First-principles data

compound	method	remark	log10 of the first-order rate coefficient at the high-pressure limit, in s⁻¹, at 200 °C	log10 of the first-order rate coefficient at the high-pressure limit, in s⁻¹, at 300 °C	log10 of the first-order rate coefficient at the high-pressure limit, in s⁻¹, at 400 °C
gas-phase reaction TeH(OEt) → TeH(OH) + C2H4	transition-state theory on PBE0-D3(BJ)	not checked against measurements	-12.3	-7.7	-4.5
the gas-phase reaction Zr(NMe2)3(OEt) → ZrH(NMe2)3 + MeCHO	transition-state theory on CCSD(T)//PBE0-D3(BJ)	not checked against measurements; the saddle lies below the separated products	-10.6	-6.5	-3.5
the gas-phase reaction V(NtBu)(NMe2)3 → V(NtBu)H(NMe2)2 + MeN=CH2	transition-state theory on PBE0-D3(BJ)	not checked against measurements	-9.3	-5.4	-2.7
the gas-phase reaction SiCl3(NHiPr) → SiCl3(NH2) + propene	transition-state theory on ωB97M(2)//PBE0-D3(BJ)	not checked against measurements	-20.0	-14.1	-9.9
gas-phase reaction AsH2(OiPr) → AsH2(OH) + propene	transition-state theory on ωB97M(2)//PBE0-D3(BJ)	not checked against measurements	-14.2	-9.3	-5.8
gas-phase reaction BH2(OMe) → BH + MeOH	transition-state theory on r2SCAN-D4//PBE0-D3(BJ)	not checked against measurements; the saddle lies below the separated products; the program warned about an electronic state	-39.9	-29.9	-22.8
gas-phase reaction B(NHMe)3 → BH(NHMe)2 + HN=CH2	transition-state theory on ωB97M-V//PBE0-D3(BJ)	not checked against measurements	-22.7	-16.5	-12.2
gas-phase reaction BCl2(NMe2) → BHCl2 + MeN=CH2	transition-state theory on r2SCAN-D4//PBE0-D3(BJ)	not checked against measurements	-15.9	-10.7	-7.1
gas-phase reaction Ge(OEt)4 → GeH(OEt)3 + MeCHO	transition-state theory on r2SCAN-D4//PBE0-D3(BJ)	not checked against measurements	-12.8	-8.2	-5.0
gas-phase reaction Pt(MeCp)HMe2 → Pt(MeCp)Me + CH4	transition-state theory on ωB97M-V//PBE0-D3(BJ)	not checked against measurements; the saddle lies below the separated products; a ground state's spin is unsure	5.7	7.0	8.0
gas-phase reaction SnMe3(NHMe) → SnHMe3 + HN=CH2	transition-state theory on r2SCAN-D4//PBE0-D3(BJ)	not checked against measurements	-13.6	-9.0	-5.7
the gas-phase reaction AlH2(NHtBu) → AlH + tBuNH2	transition-state theory on r2SCAN-D4//PBE0-D3(BJ)	not checked against measurements	-15.9	-10.7	-7.1
gas-phase reaction SnH3(SH) → SnH2 + H2S	transition-state theory on ωB97M-V//PBE0-D3(BJ)	not checked against measurements	-8.2	-4.4	-1.7
gas-phase reaction BCl2(NHEt) → BHCl2 + HN=CHMe	transition-state theory on ωB97M-V//PBE0-D3(BJ)	not checked against measurements	-13.9	-9.2	-5.9
gas-phase reaction Pb(OMe)2 → PbH(OMe) + HCHO	transition-state theory on ωB97M(2)//ωB97M-V	not checked against measurements; the saddle lies below the separated products	-1.8	0.9	2.7
gas-phase reaction BiH2(iBu) → BiH3 + Me2C=CH2	transition-state theory on ωB97M(2)//PBE0-D3(BJ)	not checked against measurements; a lower saddle may have been missed	-11.6	-7.1	-4.0
gas-phase reaction ZrCl3(NEt2) → ZrHCl3 + EtN=CHMe	transition-state theory on CCSD(T)//PBE0-D3(BJ)	not checked against measurements; the saddle lies below the separated products	-6.3	-2.8	-0.4
the gas-phase reaction SbH2Me → SbH + CH4	transition-state theory on ωB97M(2)//PBE0-D3(BJ)	not checked against measurements; the products need a change of spin	-7.4	-3.7	-1.1
gas-phase reaction SiMe3(NHiPr) → SiMe3(NH2) + propene	transition-state theory on PBE0-D3(BJ)	not checked against measurements	-18.3	-12.8	-8.9
gas-phase reaction SiH3(OiPr) → SiH2 + iPrOH	transition-state theory on ωB97M(2)//PBE0-D3(BJ)	not checked against measurements	-22.2	-16.0	-11.6
gas-phase reaction AsH2(OH) → AsH + H2O	transition-state theory on ωB97M-V//PBE0-D3(BJ)	not checked against measurements; the products need a change of spin	-10.8	-6.5	-3.5
gas-phase reaction BCl2(NHMe) → BHCl2 + HN=CH2	transition-state theory on r2SCAN-D4//PBE0-D3(BJ)	not checked against measurements	-16.9	-11.6	-8.0
gas-phase reaction Sn(iPr)4 → SnH(iPr)3 + propene	transition-state theory on r2SCAN-D4//PBE0-D3(BJ)	not checked against measurements	-18.5	-12.9	-8.9
gas-phase reaction SiH3(NHMe) → SiH2 + MeNH2	transition-state theory on PBE0-D3(BJ)	not checked against measurements; the saddle lies below the separated products	-17.4	-12.0	-8.3